Computed values

| formula | system | functional | remark | ν̃_harm of the band's lowest-wavenumber component [cm^-1] | highest harmonic frequency in the band [cm^-1] |
|---|---|---|---|---|---|
| β-Si3N4(0001) with 6.0 NH2 and 6.0 NH per nm² | band of the rock of CH3 bonded to Si (mixed with the bend of NH bonded to two Si; the 3rd highest in wavenumber of 3 such; 2 modes per cell) at the reacting site after the step N-H* + SiMe3Cl → N-SiMe3* + HCl, 1.5 nm² cell | r²SCAN+rVV10 | such values missed their lab check in r2SCAN+rVV10; the product may have lower forms; less sure, as it couples to atoms that were held | 667 | 689 |
| bare α-quartz SiO2(0001), closed by siloxane bridges | band of the N-C stretch of CH3 bonded to N (mixed with the C-C stretch of CH3 bonded to C; rock of CH3 bonded to C; 4 modes per cell) at the reacting site after the step Hf(NEtMe)4 → Hf(NEtMe)3* + NEtMe*, 1.4 nm² cell | r²SCAN+rVV10 | such values missed their lab check in r2SCAN+rVV10; the product may have lower forms | 992 | 1014 |
| otherwise H-terminated Si(001)-2×1 | band of the Si-Cl stretch of Cl bonded to Si (the lower in wavenumber of 2 such; 2 modes per cell) at the reacting site after the step SiH2Cl2(g) → SiH2Cl* + Cl* (at the two atoms of one dimer (bare Si and bare C)), in-plane cell area of 2.4 nm² | r²SCAN+rVV10 | the product may have lower forms; less sure, as it couples to atoms that were held | 512 | 538 |